A Nb-for-Zr substitution in monoclinic Ti4Zr2C5 (C2/m) (1/6 substitution) was studied in hybrid DFT (HSE06) (remark: doubtful: it includes the strain energy of another functional's geometry), where its substitutional energy equals 0.78 eV.
Si substituting for As in AsSBr (P21/m) (1 in 8) was studied in HSE06+D3(BJ) (remark: doubtful: it includes the strain energy of another functional's geometry), where its substitutional energy equals -0.17 eV.
Within AM05, a Sb-for-Nb substitution in lithium niobite (LiNbO2) (1/8 substitution) (remark: doubtful: it includes the strain energy of another functional's geometry) is found to have a substitutional energy of 6.41 eV.
Within DFT (r2SCAN), a Ti-for-vanadium substitution in cubic V6WSi (Pm-3) (1/24 substitution) is found to have a substitutional energy of 0.24 eV.
A Cl-for-P substitution in GaP (1/16 substitution) was studied in DFT (r2SCAN), where its substitutional energy equals 2.44 eV.
A Pt-for-Ni substitution in orthorhombic TiCoNiCu (Pmmm) (1/8 substitution) was studied in MACE-MPA-0 (machine-learned potential), where its substitutional energy equals -0.63 eV.
A Li-for-Pd substitution in B2 MnPd (1/16 substitution) was studied in DFT (r2SCAN), where its substitutional energy equals 0.93 eV.
O substituting for N (site 2 of 4) in ZrTi2N3 (P-3m1) (1 in 24) was studied in MACE-MPA-0 (machine-learned potential), where its substitutional energy equals -1.69 eV.
Ag substituting for W in scheelite-type BaWO4 (I41/a) (1 in 4) was studied in DFT (r2SCAN) (remark: doubtful), where its substitutional energy equals 14.81 eV.
Within r2SCAN+D3(BJ)-ATM, Al substituting for Zn in CsRb3Zn2Sn2 (Pm) (1 in 8) (remark: doubtful: it includes the strain energy of another functional's geometry) is found to have a substitutional energy of 0.49 eV.
Within DFT (PBEsol), a Ca-for-Pd substitution (site 3 of 3) in vysotskite (PdS) (P42/m) (1/16 substitution) is found to have a substitutional energy of -2.25 eV.
Within hybrid DFT (HSE06), a Sc-for-Y substitution in tetragonal CaY2Pd (P4/mmm) (1/16 substitution) is found to have a substitutional energy of 0.20 eV.
Within DFT (PBEsol), a C-for-N substitution in monoclinic ordered In1.5Ga1.5NAs2 (Cm) (1/6 substitution) is found to have a substitutional energy of 2.02 eV.
In substituting for Sn in SrSnGe (P3m1) (1 in 9) was studied in GAM (remark: doubtful), where its substitutional energy equals 0.17 eV.
A Li-for-Hg substitution in orthorhombic ordered Cd0.4Hg0.4Zn0.2S (F222) (1/6 substitution) was studied in DFT (r2SCAN), where its substitutional energy equals -0.99 eV.
A Lu-for-Ba substitution (8-fold site) in monoclinic Ba2TiO4 (P21/c) (1/8 substitution) was studied in hybrid DFT (HSE06), where its substitutional energy equals 0.53 eV.
Within r2SCAN+SOC, a Nb-for-Ti substitution in tetragonal TiCoAl (I4mm) (1/9 substitution) is found to have a substitutional energy of 0.29 eV.
Within MS0, a Sb-for-Te substitution (4-fold site) in monoclinic K2Te5 (C2/m) (1/20 substitution) (remark: doubtful: it includes the strain energy of another functional's geometry) is found to have a substitutional energy of 0.90 eV.
Within SevenNet-l3i5 (machine-learned potential), Pt substituting for Ni in marcasite-type NiSe2 (Pnnm) (1 in 8) is found to have a substitutional energy of 0.03 eV.
An As-for-Sb substitution (next to 3 Al and 1 Ga) in orthorhombic ordered Ga0.625Al0.375Sb (Cmm2) (1/16 substitution) was studied in vdW-DF-C09 (remark: doubtful: it includes the strain energy of another functional's geometry), where its substitutional energy equals -0.46 eV.
Within DFT (r2SCAN), a Se-for-Te substitution in rhombohedral Sc2GeTe (R3m) (1/7 substitution) is found to have a substitutional energy of -0.67 eV.
Within DFT (PBEsol), Pb substituting for Na (8-fold site) in Na2UTeO7 (Ama2) (1 in 8) is found to have a substitutional energy of 1.66 eV.
Within PET-OMAD-S (machine-learned potential), a Cd-for-Au substitution in tetragonal Zr2PdAu (P4/mmm) (1/8 substitution) is found to have a substitutional energy of 0.94 eV.
Within SCAN, Si substituting for As (site 2 of 4) in Mn4As6S3 (R3m) (1 in 12) (remark: doubtful: it includes the strain energy of another functional's geometry) is found to have a substitutional energy of 0.31 eV.